First-principles data

r²SCAN predicts that the (30-2) surface of Zr2Ta3Si4 (P21/c) has a surface energy γ of 2.39 J m-2.
r²SCAN+rVV10 gives the (100) facet of cubic Mg3CdTe4 (P-43m, no. 215) a surface energy γ of 0.60 J m-2.
r²SCAN gives the (001) surface of PrY17Ir6O36 (P1) (remark: may be polar) a surface energy γ of 1.30 J m-2.
r²SCAN predicts that the (221) surface of L12 MnPd3 (Pm-3m) has a surface energy γ of 1.68 J m-2.